Calculated properties

α-quartz SiO2, nearest-neighbor Cu_i–Al_Si pair, charge +1, spin 1/2, about C1 symmetry, nucleus: O with 1 Si at 1.64 Å, 1 Al at 1.81 Å and 1 Cu at 1.99 Å, 1.99 Å from the atom with the most spin by DD-PBE0 on HSE06 geometries => isotropic part of the ¹⁷O hyperfine tensor -42.4 MHz, electron–nuclear dipolar coupling constant T for ¹⁷O (A∥ = A_iso + 2T) -10.7 MHz, quadrupolar coupling constant χ of oxygen-17 4.45 MHz, net spin within the atom's Voronoi cell 0.053 electrons
o-HfO2 in Pca21, nearest-neighbor Va_O–C_O pair, charge -1, spin 1/2, on the O site with 3 Hf at a mean 2.10 Å and the O site with 4 Hf at a mean 2.18 Å, about C1 symmetry, nucleus: O with 3 Hf at 2.05 to 2.17 Å, 3.74 Å from the atom with the most spin by r²SCAN on HSE06 geometries (remark: this charge is never the stable one; the electron may be partly the host's own; in a test radical the isotropic part was over 25% off the all-electron value) => isotropic part of the ¹⁷O hyperfine tensor -10.5 MHz, electron–nuclear dipolar coupling constant T for ¹⁷O (A∥ = A_iso + 2T) -2.92 MHz